Calculated properties

With r2SCAN, we obtain for TaWMo2As4 (space group Amm2) (lattice fixed to that of TaWMo2P4) a resistivity at 300 K of 18.7 μΩ cm.

Calculations on B4P2AsSb (space group Amm2) with SCAN+rVV10 yield a volume of 13.6 Å³ per atom.

Calculations on BaCaCu2Ga2 (space group P-3m1) with HSE06 yield a density of states within about 0.2 eV of the Fermi level of 0.670 states/eV per atom.

With PET-OMat-S (machine-learned potential), we obtain for ScTi2B6 (space group P6/mmm) a lowest optical phonon at the zone centre (negative if imaginary) of 305.3 cm⁻¹.

With PBEsol, we obtain for B1 CdO (-0.8% uniaxial deformation along [001]) a density of states within about 0.2 eV of the Fermi level of 0.211 states/eV per atom, a mean Fermi velocity of 2.304 10⁵ m/s, an energy relative to the unstrained cell of 0.362 meV/atom and a uniaxial stress, positive in tension of -1.135 GPa.

Calculations on K2Cd2OSe2 (space group C2/m) (+1.5% (010) biaxial strain) with SevenNet-0 (machine-learned potential) yield an energy relative to the unstrained cell of 1.607 meV/atom and a mean in-plane stress, positive in tension of 0.630 GPa.

With r2SCAN, we obtain for Cu4Ni (space group C2/m) a mean distance from the Ni site to its 12 nearest neighbours of 2.507 Å.

With rSCAN, we obtain for Rb2NaP (space group P63/mmc) (+0.75% biaxial strain in the (0001) plane) an energy relative to the unstrained cell of 0.280 meV/atom and a mean in-plane stress, positive in tension of 0.259 GPa.